First-principles data

| Compound | System | Theory | Remark | Result |
|---|---|---|---|---|
| fluorine substituting for oxygen in amorphous indium gallium zinc oxide (In:Ga:Zn = 3:1:2) | E_F = E_C, relative to ½F2 and ½O2, O site with In neighbors at 2.08, 2.16, 2.20 and 2.28 Å in the pristine host | DD-PBE0 | a learned potential made the glass; not checked against measurements; one site in one model | formation energy (charge +1) -0.41 eV |
| CHCCC surface species on ScSi(010) with Sc and Si in the topmost layer (axis lengths c < a < b) | - | rev-vdW-DF2 | this method missed its lab check | formation energy (against CH4(g) and H2(g)) 6.27 eV |
| interstitial H near the interface of Al2O3 on 4H-SiC(0001) | 4.6 Å into the amorphous Al2O3 from interface 2, the C face, (000-1), of 4H-SiC against Al2O3, bonded to 1 O at charge +1, bonded to 1 O at charge -1, Fermi level at the VBM of 4H-SiC, against H2 molecules | hybrid DFT (HSE06) | one site in one model; not converged with the cell's size; not checked against measurements | formation energy (charge +1) -0.57 eV |
| adsorbed CH2OH on Rh(211) bearing 1.7 preadsorbed 1,1,1,5,5,5-hexafluoroacetylacetonate (hfac) groups per nm² | 1.78 nm² cell, hfac: hexafluoroacetylacetonate | RPBE//rev-vdW-DF2 | the same calculation in rev-vdW-DF2 missed its lab check on clean surfaces; the layer has a lower arrangement that the search missed; the search may have missed a lower arrangement of the layer | formation energy (against CH4(g), H2O(g) and H2(g)) 1.26 eV |
| CH3CH2O on the Ru(0001) surface at a 2,3-dimethyl-1,3-butadiene precoverage of 1.3 molecules nm⁻² | 1.59 nm² cell, dmbd: 2,3-dimethylbutadiene | RPBE//rev-vdW-DF2 | the same calculation in rev-vdW-DF2 missed its lab check on clean surfaces | formation energy (against CH4(g), H2O(g) and H2(g)) 2.04 eV |
| Sb on Si's site near the interface of SiO2 on Si0.75Ge0.25(001) strained to Si | 1.7 Å into the amorphous SiO2 from interface 1, at a site bonded to 4 O, Fermi level at the VBM of Si0.75Ge0.25, against rhombohedral Sb and Si | DFT (r2SCAN) | one site in one model; includes a wider rearrangement of the stack; not checked against measurements | formation energy (charge +1) 5.20 eV; formation energy (charge 0) 4.98 eV |
| near-interface Hf_Si in the HfO2/Si(001) system | 1.3 Å into the Si from interface 2, the lower (001) face of Si against HfO2, at a site bonded to 4 Si, Fermi level at the VBM of Si, against hcp Hf and Si | HISS | one site in one model; includes a wider rearrangement of the stack; a hybrid's energy for a metal is a doubtful reference; not checked against measurements | formation energy (charge 0) 2.26 eV; formation energy (charge -1) 3.68 eV; formation energy (charge -2) 5.02 eV |
| interstitial oxygen near the interface between amorphous Al2O3 and the underlying amorphous InGaZnO4 | 6.0 Å into the amorphous InGaZnO4 from interface 2, bonded to 2 O at charge +2, bonded to 1 Ga + 3 In + 1 Zn at charge -2, Fermi level at the VBM of amorphous InGaZnO4, against O2 molecules | hybrid DFT (HSE06) | one site in one model; not converged with the cell's size; not checked against measurements | formation energy (charge +1) 0.06 eV |
| CH2CC adsorbed on Al/Cu-terminated η2-CuAl(001) (axes b < c < a) | - | r²SCAN+rVV10//rev-vdW-DF2 | the same calculation in rev-vdW-DF2 missed its lab check | formation energy (against CH4(g) and H2(g)) 4.65 eV |
| SiH2CH3 adsorbed on Co/Si-terminated CoSi(100) precovered with 0.6 iPr-dad per nm² | 1.56 nm² cell, iPr-dad: 1,4-diisopropyl-1,4-diazabutadiene | rev-vdW-DF2 | this method missed its lab check on clean surfaces | formation energy (against CH4(g), SiH4(g) and H2(g)) -1.18 eV |
| interstitial H in amorphous In-Ga-Mg oxide (In:Ga:Mg = 1:1:1) | mean over sites, Fermi level at the conduction band minimum, against ½H2 | HISS | a learned potential made the glass; not checked against measurements | formation energy (charge +1) 0.06 eV; formation energy (charge -1, counting only the hydride at -1) 0.45 eV |
| oxygen vacancy in amorphous In–Ga–Zn–O (In:Ga:Zn = 2:1:2) | mean over 5 sites with 2 In + 1 Ga + 1 Zn around the O site, Fermi level at the conduction band minimum, against ½O2 | hybrid DFT (HSE06) | a learned potential made the glass; not checked against measurements | formation energy (charge +2) 2.62 eV |
| an O vacancy near the interface of HfO2/SiO2 on Si(001) | 0.1 Å into the amorphous HfO2 from interface 3, the second interface of SiO2 with HfO2, at a site bonded to 2 Hf + 1 Si, Fermi level at the VBM of Si, against O2 molecules | DFT (r2SCAN) | one site in one model; a lower structure may be missing; not checked against measurements | formation energy (charge +2) 6.09 eV |
| vacancy on the C site near the SiO2-on-4H-SiC(1-100) interface | 1.2 Å into the 4H-SiC from interface 2, at a site bonded to 4 Si, Fermi level at the VBM of 4H-SiC, against graphite | DFT (r2SCAN) | one site in one model; not converged with the cell's size; not checked against measurements | formation energy (charge +2) 2.37 eV |
| Ti(CH3C(CH3)O) adsorbed on Si/Ti-terminated C54-TiSi2(131) (axes a < b < c) | - | optB88-vdW//rev-vdW-DF2 | the same calculation in rev-vdW-DF2 missed its lab check | formation energy (against Ti(s), CH4(g), H2O(g) and H2(g)) 0.31 eV |
| an O vacancy near the interface of SiO2 on the polar faces of Al0.25Ga0.75N | 4.7 Å into the amorphous SiO2 from interface 2, the N face, (000-1), of Al0.25Ga0.75N against SiO2, at a site bonded to 2 Si, Fermi level at the VBM of Al0.25Ga0.75N, against O2 molecules | HISS | one site in one model; its rebonding leaves an atom further out short of a bond; not checked against measurements | formation energy (charge +2) 1.84 eV; formation energy (charge +1) 4.57 eV |
| Cl on O's site in amorphous Ga-Zn oxide (Ga:Zn = 1:2) | mean over sites, Fermi level at the conduction band minimum, against ½Cl2 and ½O2 | HISS | a learned potential made the glass; not checked against measurements; some of its traps are shallow in r2SCAN, and may ionise in a larger cell | formation energy (charge -1) 2.59 eV |
| O interstitial near the amorphous Al2O3/bixbyite In2O3(001) interface | 2.7 Å into the amorphous Al2O3 from interface 2, bonded to 1 Al + 1 In + 1 O at charge +2, bonded to 2 Al + 2 In at charge -2, Fermi level at the VBM of bixbyite In2O3, against O2 molecules | DFT (r2SCAN) | one site in one model; the defect moves or rebonds away from this site; not converged with the cell's size; its depth differs with its charge; not checked against measurements | formation energy (charge -1) 2.39 eV |
| Si_Hf near the a-HfO2/a-In3GaZn2O8 interface | 1.5 Å into the amorphous HfO2 from interface 1, at a site bonded to 6 O, Fermi level at the VBM of amorphous In3GaZn2O8, against Si and hcp Hf | HISS | one site in one model; a hybrid's energy for a metal is a doubtful reference; not checked against measurements | formation energy (charge 0) 3.99 eV |
| Zr(CH3)2Cp adsorbed on Al-terminated D023-ZrAl3(110) | - | optB88-vdW//rev-vdW-DF2 | the same calculation in rev-vdW-DF2 missed its lab check | formation energy (against Zr(s), CH4(g) and H2(g)) 4.39 eV |
| interstitial oxygen near the interface between amorphous Al2O3 and the underlying amorphous SiO2 | 0.9 Å deep into amorphous Al2O3 (interface 2), Q = +2 bonded to 4 Al, Q = -2 bonded to 4 Al, Fermi level at the valence band maximum of the amorphous Al2O3, with respect to O2 molecules | HISS | one site in one model; the defect moves or rebonds away from this site; a charge may be bound only by the small cell; not checked against measurements | formation energy (charge -1) 3.48 eV |
| Ni(CH3)Cl adsorbate on Ni2Al3(10-11), Al-terminated | - | rev-vdW-DF2 | this method missed its lab check | formation energy (against Ni(s), CH4(g), HCl(g) and H2(g)) -2.08 eV |
| Ge on Si's site near the interface of pseudomorphic Si0.75Ge0.25 on Si(001) | 2.0 Å into the Si from interface 1, at a site bonded to 4 Si, Fermi level at the VBM of Si0.75Ge0.25, against Ge and Si | HISS | one site in one model; not checked against measurements | formation energy (charge 0) 0.01 eV |
| NiCl adsorbed on Ni-terminated δ-Ni2Si(100) (axes b < a < c) precovered with 13.4 Si per nm² | 1.05 nm² cell | rev-vdW-DF2 | this method missed its lab check on clean surfaces | formation energy (against Ni(s), HCl(g) and H2(g)) -1.16 eV; change in adsorption energy from the clean surface (positive if weaker) 0.18 eV |
| nitrogen vacancy near the Si2N2O/Si(001) interface | depth 1.4 Å in a-Si2N2O from interface 1, site with 3 Si bonds, Fermi level at the Si valence-band maximum, referenced to N2 molecules | HISS | one site in one model; includes a wider rearrangement of the stack; not checked against measurements | formation energy (charge -1) 5.06 eV |
| I-precovered Mo(110) (6.2 I per nm²) with adsorbed CH2 | lateral cell area: 1.12 nm² | rev-vdW-DF2 | this method missed its lab check on clean surfaces | formation energy (against CH4(g) and H2(g)) 0.59 eV; change in adsorption energy from the clean surface (positive if weaker) 0.34 eV |
| an O vacancy near the interface of amorphous Al2O3 on β-Ga2O3(-201) | 1.4 Å into the amorphous Al2O3 from interface 1, at a site bonded to 3 Al, Fermi level at the VBM of β-Ga2O3, against O2 molecules | HISS | one site in one model; not checked against measurements | formation energy (charge +1) 3.06 eV; formation energy (charge 0) 7.40 eV |
| CH3C(CH2)N on Si-terminated CoSi2(111) with 2.7 Co atoms per nm² preadsorbed | lateral cell area: 1.12 nm² | r²SCAN+rVV10//rev-vdW-DF2 | the same calculation in rev-vdW-DF2 missed its lab check on clean surfaces; may include the slab's own magnetism | formation energy (against CH4(g), NH3(g) and H2(g)) 2.75 eV; change in adsorption energy from the clean surface (positive if weaker) 0.40 eV |
| near-interface Ga_As in an Al2O3/GaAs(001) stack with an As-terminated GaAs surface | 3.4 Å into the GaAs from interface 2, the lower As-terminated (001) face of GaAs against Al2O3, at a site bonded to 4 Ga, Fermi level at the VBM of GaAs, against α-Ga and grey As | DFT (r2SCAN) | one site in one model; not checked against measurements | formation energy (charge -1) 2.18 eV; formation energy (charge -2) 2.77 eV |
| Hf(CH3O)(CH3) adsorbed on Hf/N-terminated HfN(100) | - | rev-vdW-DF2 | this method missed its lab check | formation energy (against Hf(s), CH4(g), H2O(g) and H2(g)) -0.33 eV |
| Ni(CH2CHCH2)Cp adsorbed on Si-terminated NiSi2(111) precovered with 7.8 Cl per nm² | lateral cell area: 1.15 nm² | RPBE//rev-vdW-DF2 | the same calculation in rev-vdW-DF2 missed its lab check on clean surfaces | formation energy (against Ni(CH2CHCH2)Cp(g)) -0.02 eV |
| interstitial F in amorphous In-Ga-Zn oxide (In:Ga:Zn = 2:2:1) | at a site where it rests at charge -1 as a fluoride ion, with F bonded to Zn at 2.00 Å, In at 2.20 Å, In at 2.47 Å, Fermi level at the conduction band minimum, against ½F2 | hybrid DFT (HSE06) | a learned potential made the glass; not checked against measurements; one site in one model; includes a lasting rearrangement of the glass | formation energy (charge -1) -3.12 eV |